formula & space group & system & theory & remark & result \\
\hline
hydroxylated wurtzite ZnO(0001), with 5.6 bridging OH per nm² & - & band of the antisymmetric C-H stretch of CH3 bonded to Si (6 modes per cell) at the reacting site after the step O-H* + SiMe3(NMe2) → O-SiMe3* + HNMe2, 1.1 nm² cell & rev-vdW-DF2 & such values missed their lab check in r2SCAN+rVV10; the slab has an unscreened polarization field; the product may have lower forms & harmonic vibrational frequency (intensity-weighted average) 2993 1/cm \\
monoclinic HfO2 & P21/c & C on O's site next to In on Hf's site, charge +3, at a 3-fold site of O, C1 symmetry, local vibrational mode: the 2nd highest of 3 & RPBE at r²SCAN's lattice & its lab check passed, but had no case like this; the structure may be metastable in r2SCAN & harmonic frequency ω 946 1/cm \\
amorphous SiO2 surface carrying 4.1 × 10¹⁴ OH/cm² & - & band of the symmetric N-C stretch of CH3 bonded to N (mixed with the rock of CH3 bonded to N; one mode per cell) at the reacting site before the step O-H* + O-SiMe2(NMe2)* → (O)2SiMe2* + HNMe2 (earlier: SiMe2(NMe2)2 binds at O-H and loses NMe2 as HNMe2), 1.5 nm² cell & DFT (PBEsol) & such values missed their lab check in r2SCAN+rVV10; one small patch, and a learned potential made the glass & harmonic frequency ω 950 1/cm \\
bare Cu(111) & - & band of the bend of CH bonded to two C (mixed with the bend of CH bonded to two C and Cu; bend of NH bonded to C and two Cu; the 2nd highest in wavenumber of 8 such; one mode per cell) at the reacting site after the step aniline → NHPh* + H* (aniline dissociates at a bond to H), 0.9 nm² cell & r²SCAN+rVV10 & such values missed their lab check in r2SCAN+rVV10; the product may have lower forms & harmonic frequency ω 1326 1/cm; harmonic band position after H → D exchange 1048 1/cm \\
(2×1) Si(001) with H termination everywhere else & - & band of the scissor of SiH2 bonded to Cl and Ge (one mode per cell) at the reacting site after the step SiH2Cl2(g) → SiH2Cl* + Cl* (at the two atoms of one dimer (bare Si and bare Ge)), 2.4 nm² cell & r²SCAN+rVV10 & the product may have lower forms & harmonic frequency ω 925 1/cm; harmonic band position after H → D exchange 669 1/cm \\
saturated AlN(10-10) with one Al–NH2 bond per topmost Al and one N–H bond per topmost N & - & band of the bend of NH bonded to three Al (the lower in wavenumber of 2 such; 2 modes per cell) at the reacting site before the step N-H* + HfCl4 → N-HfCl3* + HCl, 0.9 nm² cell & HSE06-D3(BJ) & - & harmonic vibrational frequency (intensity-weighted average) 951 1/cm \\
bixbyite In2O3 & Ia-3 & complex of N on the O site and an In vacancy defect, charge +2, C1 symmetry, further mode above the host's phonon bands: the 4th highest of 4, largest on an O with 4 In as neighbours & DFT (r2SCAN) & the defect has a further local mode, which wasn't calculated & harmonic frequency ω 643 1/cm \\
β-Si3N4 & - & complex of Hf on the Si site and Mg on the Si site, charge 0, C1 symmetry, local vibrational mode: the 3rd highest of 4, mostly of atoms other than the defect's Mg, in a phonon gap & HSE06 at r²SCAN's lattice & its lab check passed, but had no case like this & harmonic frequency ω 789 1/cm \\
Ru(0001) (clean) & - & band of the Hf-Cl stretch of Cl bonded to Hf and Ru (2 modes per cell) at the reacting site after the step HfCl4 → HfCl3* + Cl*, 1.0 nm² cell & rev-vdW-DF2 & such values missed their lab check in r2SCAN+rVV10; the product may have lower forms & harmonic vibrational frequency (intensity-weighted average) 304 1/cm \\
4H-SiC(0001) surface with each topmost Si atom terminated by one OH group & - & band of the antisymmetric C-H stretch of CH3 bonded to Si (6 modes per cell) at the reacting site after the step O-H* + SiMe3(NMe2) → O-SiMe3* + HNMe2, 1.0 nm² cell & r²SCAN+rVV10 & an idealized termination; the product may have lower forms & harmonic vibrational frequency (intensity-weighted average) 3102 1/cm; Morse-estimated fundamental ν01 2974 1/cm; harmonic band position after H → D exchange 2292 1/cm \\
(3 OH + H2O)/GaN(0001) with one adsorbate atop every surface Ga & - & band of the torsion of OH bonded to Ga (the 4th highest in wavenumber of 4 such; one mode per cell), 1.0 nm² cell & DFT (PBEsol) & the slab has an unscreened polarization field & harmonic frequency ω 392 1/cm \\
m-ZrO2 & - & complex of La on the Zr site and an interstitial H atom, charge 0, C1 symmetry, local vibrational mode: the highest of 2, mainly a stretch of O-H & DFT (r2SCAN) & the structure may be metastable in r2SCAN; rough, as the stretch pulls hard on its neighbours & harmonic frequency ω 3391 1/cm; wavenumber ν̃ in the harmonic approximation for ²H on the defect's H site 2466 1/cm; harmonic frequency ω with an O atom 0.98 Å away from the defect's H labeled as ¹⁸O instead of ¹⁶O 3380 1/cm \\
zinc-blende InP & F-43m & complex of Si on the In site and an In vacancy defect, charge -2, Cs symmetry, local vibrational mode: the highest of 6 found about its light atoms, mainly a stretch of P-Si & DFT (r2SCAN) & further local modes may be missing & harmonic frequency ω 443 1/cm; harmonic frequency calculated in the 64-atom host supercell with one k-point 447 1/cm; harmonic vibrational frequency with silicon-30 substituted for the defect's silicon-28 atom 434 1/cm \\
diamond-cubic Ge & Fd-3m & B on Ge's site next to Sn on Ge's site, at the measured lattice, charge -1, C3v symmetry, local vibrational mode: the 2nd highest of 2, mainly a stretch of Sn-B & RPBE & - & harmonic frequency calculated in the 64-atom host supercell with one k-point 512 1/cm \\
diamond (C) & - & interstitial O atom, charge 0, C2 symmetry, local vibrational mode: the 2nd highest of 2 found about its light atoms, mostly of atoms other than the defect's O & PBEsol at r²SCAN's lattice & - & harmonic frequency ω 1444 1/cm \\
ordered Hf0.5Zr0.5O2 & Pc & complex of C on the O site and an interstitial H atom, polar orthorhombic phase, Hf and Zr in alternate (001) planes, charge -1, at a 4-fold site of O, C1 symmetry, local vibrational mode: the 2nd highest of 3, a bend or wag of H across its bond to C & HSE06 at r²SCAN's lattice & - & harmonic frequency ω 1021 1/cm \\
Mo(110) (clean) & - & band of the in-plane vibration of H bonded to three Mo (mixed with the up-and-down vibration of H bonded to three Mo; 2 modes per cell) at the reacting site after the step NH3 → NH2* + H* (NH3 dissociates at a bond to H), 1.1 nm² cell & r²SCAN+rVV10 & such values missed their lab check in r2SCAN+rVV10; the product may have lower forms & harmonic vibrational frequency (intensity-weighted average) 804 1/cm; harmonic band position after H → D exchange 571 1/cm \\
gaseous SiCl2I⁻ & - & singlet, anion of: dichloroiodosilyl radical & ωB97X-D3(BJ) & - & harmonic vibrational frequency of mode 1 of 6 (ascending order) 113 1/cm; harmonic vibrational frequency of mode 2 of 6 (ascending order) 116 1/cm; harmonic vibrational frequency of mode 3 of 6 (ascending order) 188 1/cm; harmonic vibrational frequency of mode 4 of 6 (ascending order) 304 1/cm; harmonic vibrational frequency of mode 5 of 6 (ascending order) 411 1/cm; harmonic vibrational frequency of mode 6 of 6 (ascending order) 439 1/cm \\
gaseous RuCl2Br⁺ & - & triplet, cation of: bromodichlororuthenium & ωB97X-D3(BJ) & a ground state's spin is unsure & harmonic vibrational frequency of mode 1 of 6 (ascending order) 37 1/cm; harmonic vibrational frequency of mode 2 of 6 (ascending order) 97 1/cm; harmonic vibrational frequency of mode 3 of 6 (ascending order) 114 1/cm; harmonic vibrational frequency of mode 4 of 6 (ascending order) 354 1/cm; harmonic vibrational frequency of mode 5 of 6 (ascending order) 492 1/cm; harmonic vibrational frequency of mode 6 of 6 (ascending order) 527 1/cm \\
alpha-Al2O3 & R-3c & vacancy of O next to interstitial H, charge -1, C1 symmetry, local vibrational mode: the 2nd highest of 3, a bend or wag of H across its bonds to Al and Al & DFT (r2SCAN) & - & harmonic frequency ω 1262 1/cm; wavenumber ν̃ in the harmonic approximation for ²H on the defect's H site 939 1/cm \\
gaseous Ni(OH)⁺ & - & triplet, cation of: hydroxonickel & ωB97X-D3(BJ) & - & harmonic vibrational frequency of mode 1 of 3 (ascending order) 604 1/cm; harmonic vibrational frequency of mode 2 of 3 (ascending order) 756 1/cm; harmonic vibrational frequency of mode 3 of 3 (ascending order) 3788 1/cm \\
CaF2 & Fm-3m & O on F's site next to a vacancy of F, charge 0, C2v symmetry, local vibrational mode: the 3rd highest of 3 & PBEsol at r²SCAN's lattice & may lie within the host's longitudinal optical band & harmonic frequency ω 433 1/cm \\
A-type La2O3 & - & complex of N on the O site and an interstitial H atom, charge 0, at a 6-fold site of O, C3v symmetry, local vibrational mode: the 2nd highest of 2, a bend or wag of H across its bond to N, 2-fold degenerate & DFT (r2SCAN) & - & harmonic frequency ω 806 1/cm; wavenumber ν̃ in the harmonic approximation from the smaller displacement set of the XC functional comparison 813 1/cm; wavenumber ν̃ in the harmonic approximation for ²H on the defect's H site 579 1/cm \\